Compound & System & Method & Remark & Result \\
\hline
amorphous InGaZnO_x (In/Ga/Zn molar ratio 3/1/1) & O atom (neighbours In at 2.03 Å (which has 5 O), In at 2.04 Å (5 O), In at 2.16 Å (6 O); 3.88 Å from the defect) at an O vacancy (charge 0; the missing O was bonded to 1 In and 2 Ga; nearest metals In at 1.4 Å, Ga at 1.8 Å, Ga at 2.3 Å, In at 3.5 Å and In at 3.5 Å) & LAK on r2SCAN geometries & such values missed their lab check; a learned potential made the glass; it may ionize in a larger cell & oxygen-17 quadrupolar coupling C_Q 5.38 MHz; η_Q 0.15 \\
reaction Ta(NH2)(Cp)* → TaCp(NH)* + H* on N-terminated ε-TaN(10-11) & - & rev-vdW-DF2 & the barrier may be too low, as DFT didn't follow the whole path & N–H distance in the transition state, breaking bond 1.38 angstrom; rigid-slab imaginary frequency at the first-order saddle point, given as a positive number 1299 cm^-1; q_ads(TS), net Bader charge -0.13 e; change in forward activation energy on including zero-point energy -0.14 eV \\